Calculations on LiPtIn2 [Fm-3m] with vdW-DF yield a C44 of 37.84 GPa, a Poisson's ratio from the Hill-averaged bulk and shear moduli of 0.359, an aggregate compressional wave velocity V_P of 3.197 km s⁻¹, a polycrystalline transverse sound velocity of 1.500 km s⁻¹ and a Debye temperature (elastic) of 187.0 K.
Calculations on AlB2-type CaSi2 with PBE (remark: doubtful: it includes the strain energy of another functional's geometry) yield a ΔE relative to R-3m of 81.77 meV per atom.